Calculated properties

When PtNiGeSi [Pmn21] is calculated with PBEsol, the formation energy is -0.52 eV atom⁻¹.
When a neutral Al vacancy defect in BaCdAlSi$_{2}$ [P3m1, no. 156] (30-atom cell, from the pure elements) is calculated with SevenNet-l3i5 (machine-learned potential), the defect formation energy is 0.45 eV.